Task: estimate the DFT-r2SCAN result for CsFe(CO$_3$)$_2$ (R-3).
Answer: ρ 3.65 g cm⁻³ and atomization energy per atom 5.42 eV/atom

Task: estimate the r2SCAN+U result for La$_2$MnGeO$_6$ (R-3).
Answer: ρ 6.76 g cm⁻³ and energy relative to the most stable decomposition products 4 meV/atom

Q: What does DFT-r2SCAN give for CsNaH$_2$ (I-42d)?
A: The ρ is 2.75 g cm⁻³ and the atomization energy per atom is 1.84 eV/atom.

Q: What does r2SCAN+rVV10 give for Sc$_2$Sb (I4/mmm)?
A: The ρ is 5.06 g cm⁻³, the energy relative to the most stable decomposition products is 35 meV/atom, the atomization energy per atom is 4.62 eV/atom and the total DOS at the Fermi energy is 0.92 per eV per atom.

Task: estimate the DFT-r2SCAN result for Ca2OsH6 (Fm-3m).
Answer: ρ 4.89 g cm⁻³, energy relative to the most stable decomposition products -257 meV/atom and atomization energy per atom 3.63 eV/atom

Q: What does DFT-r2SCAN give for Li$_8$Co$_2$O$_7$ (P-31m) (without spin polarization)?
A: The ρ is 3.20 g cm⁻³ and the atomization energy per atom is 4.14 eV/atom.

Q: What does DFT-PBE give for Tl$_2$HgSnSe$_4$ (I-42m)?
A: The ρ is 7.22 g cm⁻³, the energy relative to the most stable decomposition products is 4 meV/atom and the atomization energy per atom is 2.58 eV/atom.
As measured, it has a density of 7.7871 g/cm³ (tetragonal, X-ray density).

Task: estimate the DFT-PBE result for Bi$_2$NbBr$_2$ (I4/mmm).
Answer: ρ 5.62 g cm⁻³ and atomization energy per atom 3.35 eV/atom

Task: estimate the DFT-r2SCAN result for Ba$_2$AgWO$_6$ (I4/m).
Answer: ρ 7.55 g cm⁻³ and atomization energy per atom 5.55 eV/atom

Q: What does r2SCAN+rVV10 give for LiAgFe$_2$Te$_4$ (I-42m)?
A: The ρ is 5.34 g cm⁻³ and the atomization energy per atom is 3.29 eV/atom.

Q: What does DFT-r2SCAN give for RbF$_3$ (R-3m)?
A: The ρ is 2.45 g cm⁻³, the energy relative to the most stable decomposition products is 43 meV/atom and the atomization energy per atom is 2.36 eV/atom.

Q: What does DFT-r2SCAN give for CuCl (Pa-3)?
A: The ρ is 4.76 g cm⁻³ and the atomization energy per atom is 3.13 eV/atom.
Experimentally, CuCl (F-43m) has a cohesive energy of 143 kcal/mol. Experimentally, CuCl (γ, zincblende, F-43m) has a density of 4.14 g/cm³.